At the DFT (r2SCAN) level, Gd3InO6 (space group R-3) shows a net spin moment of 0.00 μB per atom.